When lawsonite (CaAl₂Si₂O₇(OH)₂·H₂O) in Cmcm, #63 is calculated with DFT-r2SCAN, the electron density of states mass is 0.46 m_e, the effective density of conduction states at 300 K is 8e+18 per cm³, the distance to the next conduction band is 0.80 eV, the hole mass is 2.4 m_e, the hole density of states mass is 3.6 m_e and the effective density of valence states at 300 K is 1.7e+20 per cm³.
When C₁₄H₁₀Br₂CoN₂S₂ in P2/c, #13 is calculated with r2SCAN+rVV10, the electron density of states mass is 18 m_e, the effective density of conduction states at 300 K is 1.8e+21 per cm³, the distance to the next conduction band of its spin is 0.00 eV, the hole density of states mass is 14 m_e, the effective density of valence states at 300 K is 1.4e+21 per cm³ and the distance to the next valence band of its spin is 0.00 eV.
When MnNbO₃F in P2₁/m, #11 is calculated with r2SCAN+U, the electron density of states mass is 6.2 m_e, the effective density of conduction states at 300 K is 3.9e+20 per cm³, the distance to the next conduction band of its spin is 0.09 eV, the hole mass is 14 m_e, the hole density of states mass is 17 m_e and the effective density of valence states at 300 K is 1.7e+21 per cm³.
We ran r2SCAN+rVV10 on C8H13I2NO in P21 and found that its electron density of states mass is 5.6 m_e, its effective density of conduction states at 300 K is 3.4e+20 per cm³, its distance to the next conduction band is 0.13 eV, its hole mass is 17 m_e, its hole density of states mass is 20 m_e and its effective density of valence states at 300 K is 2.2e+21 per cm³.
When Ag₃US₄ in P2/c, #13 is calculated with DFT-r2SCAN, the electron density of states mass is 8.7 m_e, the effective density of conduction states at 300 K is 6.5e+20 per cm³, the distance to the next conduction band of its spin is 0.00 eV, the hole mass is 0.57 m_e, the hole density of states mass is 1.9 m_e and the effective density of valence states at 300 K is 6.5e+19 per cm³.
When K₂Tl₂OsO₆ in C2/m, #12 is calculated with DFT-r2SCAN, the electron density of states mass is 2.7 m_e, the effective density of conduction states at 300 K is 1.1e+20 per cm³, the distance to the next conduction band is 0.26 eV, the hole mass is 0.33 m_e, the hole density of states mass is 0.52 m_e and the effective density of valence states at 300 K is 9.5e+18 per cm³.
When HfO₂ in Pmn2₁, #31 is calculated with DFT-r2SCAN, the electron density of states mass is 3.9 m_e, the effective density of conduction states at 300 K is 1.9e+20 per cm³, the distance to the next conduction band is 1.27 eV, the hole mass is 3.0 m_e, the hole density of states mass is 4.7 m_e and the effective density of valence states at 300 K is 2.5e+20 per cm³.
We ran DFT-r2SCAN on Ca₂Ga₂Sn₂O₉ in Pbcn, #60 and found that its electron density of states mass is 0.35 m_e, its effective density of conduction states at 300 K is 5.2e+18 per cm³, its distance to the next conduction band is 0.79 eV, its hole mass is 4.1 m_e, its hole density of states mass is 4.1 m_e and its effective density of valence states at 300 K is 2e+20 per cm³.
We ran DFT-r2SCAN on Bi3InMo2O12 in C2/c and found that its electron density of states mass is 5.1 m_e, its effective density of conduction states at 300 K is 2.9e+20 per cm³, its distance to the next conduction band is 0.00 eV, its hole mass is 3.4 m_e, its hole density of states mass is 5.4 m_e and its effective density of valence states at 300 K is 3.1e+20 per cm³.
We ran r2SCAN+rVV10 on LiSr₂LaTe₄ in P2/m, #10 and found that its electron density of states mass is 0.67 m_e, its effective density of conduction states at 300 K is 1.4e+19 per cm³, its distance to the next conduction band is 1.28 eV, its hole mass is 0.89 m_e, its hole density of states mass is 1.2 m_e and its effective density of valence states at 300 K is 3.5e+19 per cm³.
We ran r2SCAN+rVV10 on TlCu₂IBr₂ in P2₁/m, #11 and found that its electron density of states mass is 0.49 m_e, its effective density of conduction states at 300 K is 8.6e+18 per cm³, its distance to the next conduction band is 0.88 eV, its hole mass is 2.8 m_e, its hole density of states mass is 3.9 m_e and its effective density of valence states at 300 K is 1.9e+20 per cm³.
We ran DFT-r2SCAN on khibinskite (K₂ZrSi₂O₇) and found that its electron density of states mass is 1.8 m_e, its effective density of conduction states at 300 K is 6.3e+19 per cm³, its distance to the next conduction band is 0.00 eV, its hole mass is 2.3 m_e, its hole density of states mass is 2.8 m_e and its effective density of valence states at 300 K is 1.2e+20 per cm³.
When Rb₂AgNbO₄ in I-4, #82 is calculated with DFT-r2SCAN, the electron density of states mass is 0.71 m_e, the effective density of conduction states at 300 K is 1.5e+19 per cm³, the distance to the next conduction band is 1.74 eV, the hole mass is 4.1 m_e, the hole density of states mass is 6.3 m_e and the effective density of valence states at 300 K is 4e+20 per cm³.
When FrMn(SeO₄)₂ in C2/m, #12 is calculated with r2SCAN+U, the electron density of states mass is 7.9 m_e, the effective density of conduction states at 300 K is 5.6e+20 per cm³, the distance to the next conduction band of its spin is 2.31 eV, the hole mass is 11 m_e, the hole density of states mass is 13 m_e and the effective density of valence states at 300 K is 1.1e+21 per cm³.
We ran DFT-r2SCAN on PmNpO₄ in P4/mbm, #127 and found that its electron density of states mass is 2.1 m_e, its effective density of conduction states at 300 K is 7.8e+19 per cm³, its distance to the next conduction band of its spin is 0.20 eV, its distance to the conduction bottom of the other spin is 0.42 eV, its hole mass is 4.0 m_e and its hole density of states mass is 4.1 m_e.
When Tl₂DyHoSe₄ in P2/m, #10 is calculated with r2SCAN+rVV10, the electron density of states mass is 2.8 m_e, the effective density of conduction states at 300 K is 1.2e+20 per cm³, the distance to the next conduction band is 0.00 eV, the hole mass is 0.28 m_e, the hole density of states mass is 0.31 m_e and the effective density of valence states at 300 K is 4.3e+18 per cm³.